Calculated properties

| compound | symmetry | theory | result |
|---|---|---|---|
| F2 K1 O2 P1 | Pnma, #62 | r²SCAN | mean atoms-in-molecules (AIM) charge on K 0.91 e; mean atoms-in-molecules (AIM) charge on P 3.87 e; mean atoms-in-molecules (AIM) charge on O -1.55 e; mean atoms-in-molecules (AIM) charge on F -0.85 e |
| Al2 Ni5 Pt1 | Pbam, #55 | r²SCAN | n(Ni 3d) per atom summed over filled states 8.8; occupied Ni 3d band centre relative to E$_{F}$ -1.97 eV; n(Pt 5d) per atom summed over filled states 9.0; occupied Pt 5d band centre relative to E$_{F}$ -4.19 eV; n(Al 3p) per atom summed over filled states 2.3; occupied Al 3p band centre relative to E$_{F}$ -4.49 eV |
| Cu2MnTi3S8 | R-3m | r²SCAN | mean atoms-in-molecules (AIM) charge on Cu 0.63 e; mean atoms-in-molecules (AIM) charge on Mn 1.32 e; mean atoms-in-molecules (AIM) charge on Ti 1.83 e; mean atoms-in-molecules (AIM) charge on S -1.01 e |
| Ba2 O9 Rb14 | P$\bar{3}$, #147 | r²SCAN+rVV10 | ⟨V$_{Bader}$⟩(Rb) 27.6 Å^3; ⟨V$_{Bader}$⟩(Ba) 28.4 Å^3; ⟨V$_{Bader}$⟩(O) 21.5 Å^3 |
| Sr2MnHfO6 | P4/mmm | r²SCAN+U | E above hull 69 meV/atom; ρ$_{calc}$ 6.67 g/cm³; SOC-corrected formation energy -3.078 eV atom⁻¹ |
| Au1 P1 Sr5 | P2$_{1}$/m, #11 | r²SCAN | total magnetic moment per atom 0.06 μB/atom |
| Br3 Cl1 Np1 | Pmma, #51 | r²SCAN+rVV10 shifted to the HSE06 gap | n (E ∥ a, λ = 589 nm) 1.90; b-axis refractive index at 589 nm 2.04; real part of the refractive index for E ∥ c at 589 nm 2.12 |
| B6 Li1 Si1 | Cmce, #64 | HSE06 | theoretical energy gap 2.37 eV |
| Li6Pb2O7 | P-1 | r²SCAN | m$_{e}$* 0.49 m₀ |
| As2 Si1 Sr1 | C2/c, #15 | r²SCAN+rVV10 | average volume per atom 25.2 A^3/atom |
| Hf3 Pd2 Zn7 | R$\bar{3}$m, #166 | r²SCAN | n(Hf 5d) per atom summed over filled states 3.4; occupied Hf 5d band centre relative to E$_{F}$ -1.93 eV; n(Pd 4d) per atom summed over filled states 9.4; occupied Pd 4d band centre relative to E$_{F}$ -3.37 eV; n(Zn 3d) per atom summed over filled states 9.9; occupied Zn 3d band centre relative to E$_{F}$ -7.50 eV |
| Ca3 Cu2 In3 | C2/m, #12 | r²SCAN | C$_{11}$ 68.1 GPa; C$_{12}$ 52.1 GPa; C$_{13}$ 16.0 GPa; C$_{22}$ 68.4 GPa; C$_{23}$ 29.7 GPa; C$_{33}$ 66.4 GPa |
| Br8 Cd2 Cs1 Np1 | P$\bar{3}$, #147 | r²SCAN+rVV10 shifted to the HSE06 gap | ordinary-ray index of refraction at a wavelength of 589 nm 1.85; real part of the refractive index for E ∥ c at 589 nm 1.91 |
| Ba1 Nb1 S4 Tl1 | Pnma, #62 | r²SCAN+rVV10 | main component V$_{zz}$ of the EFG tensor at Tl -3.61 ×10²¹ V/m²; EFG asymmetry (Tl) 0.34; main component V$_{zz}$ of the EFG tensor at Ba 7.44 ×10²¹ V/m²; EFG asymmetry (Ba) 1; magnitude of the Ba quadrupole coupling constant 42.5 MHz; highest zero-field quadrupole resonance frequency of the Ba nuclei 24.5 MHz |
| Rh1 W1 Zn1 | P4/nmm, #129 | r²SCAN | 450 nm reflectance 58 %; 550 nm reflectance 64 %; 633 nm reflectance 64 %; 650 nm reflectance 64 % |
| CrVO4-type InPO$_{4}$ | - | r²SCAN | ⟨V$_{Bader}$⟩(In) 11.5 Å^3; ⟨V$_{Bader}$⟩(P) 2.8 Å^3; ⟨V$_{Bader}$⟩(O) 14.7 Å^3 |